Computed values

When the F_O-Hᵢ complex in alpha-Al₂O₃ (space group R3̄c, #167) (spin-polarized, total moment 0 μB at charge state +2 and 1 μB at charge state +1, not the lowest-energy structure but a metastable one at charge state +2) is calculated with HISS (remark: one charge is never the lowest (negative U); the pair isn't bound at some charges; from an extrapolated curve; such values missed their lab check), the relaxation energy in charge state +1, from the equilibrium geometry of charge state +2 is 4.54 eV.
We ran r2SCAN+rVV10 on the band of the rock of CH3 bonded to N (mixed with the antisymmetric deformation of CH3 bonded to N; the higher in wavenumber of 2 such; 4 modes per cell) at the reacting site after the step Ti(NMe2)4 → Ti(NMe2)3* + NMe2* on O/Ru(0001) at θ = 1/4 ML, hcp hollow sites, (2×2) (1.0 nm² surface cell) (remark: such values missed their lab check in r2SCAN+rVV10; the product may have lower forms) and found that its intensity-weighted band centre (harmonic) is 1256 cm^-1 and its harmonic freq. (deuterated, H → D) is 1145 cm^-1.
We ran r2SCAN+rVV10 on the reaction O-H* + ZrCp(NMe2)3 → O-Zr(C5H5)(NMe2)2* + HNMe2 (first ligand exchange) on amorphous InGaZnO4 with 6.9 OH per nm² (1.16 nm² cell) (remark: one patch of a glass that a learned potential made) and found that its equilibrium length of the product's newly created Zr-O bond is 1.88 Å.
When a Mo atom (in F5Mo; bonded to 5 F, and to Cu of the surface) of the adsorbed product of the step MoF6 → MoF5* + F* on pristine Cu(111) (adsorption density 1.14 nm⁻²) is calculated with PBEsol ΔSCF on r2SCAN+rVV10 geometries (remark: not checked against measurements; may be in another magnetic state; the product may have lower forms; less sure for a transition metal in a compound), the Mo 3d5/2 BE shift from Mo with 6 bonded F neighbors in MoF₆ vapor (WF of the adsorbate-free surface added) is -8.71 eV.
We ran PBE0-D3(BJ)/SMD//B3LYP-D4 with no outer waters on the complexation reaction [Au(C₃H₃O₄)(OH)(H₂O)₂]⁺ + C₃H₂O₄²⁻ → [Au(C₃H₂O₄)₂]⁻ + 3 H₂O in water (ligand, in any protonation state: malonate) (remark: the same calculation in ωB97M-V/SMD missed its lab check; the method's mean absolute error on like measurements is 10.0 log units) and found that its log10 K_assoc at T = 25 °C is 30.3.
We ran r2SCAN with semicore states on an O atom (bonded to 1 Ga and 3 Zn at 1.85 to 2.23 Å) in amorphous Ga-Zn-O with Ga:Zn = 1:5 (quenched sample no. 4, free of defects) (remark: such values missed their lab check; a learned potential made the glass) and found that its oxygen-17 quadrupolar coupling C_Q is 3.90 MHz.
We ran LAK on r2SCAN geometries on an O atom (bonded to 3 In and 1 Zn; 3.18 Å from the defect) at interstitial H (charge +1; as a hydroxyl; nearest metals In at 2.6 Å, In at 2.6 Å, In at 2.6 Å, In at 2.8 Å and Zn at 2.8 Å) in amorphous In-Zn oxide (In:Zn = 5:1) (remark: such values missed their lab check; a learned potential made the glass; includes a lasting rearrangement of the glass) and found that its oxygen-17 quadrupolar coupling C_Q is -2.19 MHz.
When diffusion of interstitial Br in Si1 Ti1 (space group Pnma, #62) (relaxed state Br sitting on a Si site, Si expelled, highest migration saddle along [010], Br surrounded by 2 Si and 4 Ti, host Ti atoms moved off lattice positions) is calculated with r2SCAN, the partial charge on bromine from Bader analysis is -1.04 e and the Bader atomic volume of bromine is 18.4 Å³.
We ran rev-vdW-DF2 on a bilayer of BiTeCl (Te-Bi-Cl from the bottom) on BiTeCl (Cl-Bi-Te from the bottom) in AcB BaC stacking (anion positions in capital letters, lowest atomic plane first) (remark: not checked against measurements; sensitive to the choice of valence shells) and found that its relative energy with respect to AcB CbA stacking is 91.49 meV per unit cell and its van der Waals gap (distance between facing atomic planes) is 4.002 Å.
We ran RPBE on rescaled r2SCAN geometries on Cl at a vacancy trap on the Si sublattice of Ir1 Si1 (space group Pnma, #62) (remark: not checked against measurements; the small cell strains the interstitial, raising its energy) and found that its common logarithm of the vacancy content per matrix atom that puts half of the Cl in Cl–vacancy complexes at 100 °C is -57.1, its common logarithm of the vacancy content per matrix atom that puts half of the Cl in Cl–vacancy complexes at 400 °C is -31.8 and its common logarithm of the vacancy content per matrix atom that puts half of the Cl in Cl–vacancy complexes at 800 °C is -20.1.
When an ordered monolayer of the phosphonic acid C7H9O3P (R-PO(OH)2 → RPO3H* + ½ H2, R = benzyl) on bare Pt(111) (4.28 molecules per nm², 2 per cell) is calculated with rev-vdW-DF2 (remark: this kind of calculation missed its lab check; such tilts were far too large), the tail tilt ⟨θ⟩ from the surface normal is 50 deg.
We ran HISS on O_i near the a-Al₂O₃/a-InGaZnO₄ interface (4.1 Å into the amorphous InGaZnO4 from interface 2, bonded to 1 Ga + 1 O + 1 Zn at charge 0, bonded to 1 Al + 2 In + 1 Zn at charge -2) (remark: one site in one model; shallow levels aren't counted; includes a wider rearrangement of the stack; its depth differs with its charge) and found that its stable charge state q at E_F = E_V (amorphous InGaZnO₄) is 0.00 e and its thermodynamically stable charge state for E_F at the a-InGaZnO₄ CBM is -2 e.
When the transition state of the gas-phase ligand exchange Rh(hfac)(CO)2 + SiH2I2 → RhI(CO)2 + SiH2IOC(CF3)(CHC(CF3)(O)) (singlet path; hfac: hexafluoroacetylacetonate) is calculated with ωB97X-D3(BJ), the r(Si–O) for the bond being formed is 1.84 Å and the Mayer bond order of the forming Si-O bond is 0.67.
When a surface Zr atom (bonded to 5 O, and to C of the adsorbate; 1.0 Å below the adsorbate-free surface's top heavy atom) beside reacted CF2 (split into CF (on O and Zr) and F (on Zr)) on bare monoclinic ZrO2(-111) (coverage 0.75 per nm²) is calculated with r2SCAN on r2SCAN+rVV10 geometries (remark: other products may be lower), the ground-state Bader charge of Zr is 2.58 e and the atoms-in-molecules (AIM) charge on Zr with the core vacancy present and its charge counted is 2.58 e.
We ran PBEsol on interstitial Ge in BN (space group F-43m) (in the lowest form on its migration path) (remark: not checked against measurements) and found that its relaxation volume ΔV_rel of the 0 charge state is 21.0 Å³.
When TiO(CH₃CH(CH₃)O)2 on the N/Ti-terminated TiN(100) surface is calculated with r2SCAN+rVV10//rev-vdW-DF2 (remark: the same calculation in rev-vdW-DF2 missed its lab check), the formation energy ΔE_f with respect to solid titanium and gaseous CH₄, H₂O and H₂ is -1.69 eV.